β-Ga2O3 (space group C2/m) doped with 6.3×10²⁰ cm⁻³ V substituting for 1.67% of the Ga, neutral dopant in a periodic supercell, site coordinated by 6 O, undoped r2SCAN lattice parameters, without SOC; LAK on r2SCAN geometries (remark: not checked against measurements); mean energy of the third-lowest minority-spin V d level in the conduction band (above the valence band edge): 6.71 eV; bottom of the third-lowest minority-spin V d level in the conduction band (above the valence band edge): 6.31 eV; top of the third-lowest minority-spin V d level in the conduction band (above the valence band edge): 7.14 eV; filling of the third-lowest minority-spin V d level in the conduction band: 0.0 %; share on V of the third-lowest minority-spin V d level in the conduction band: 30 %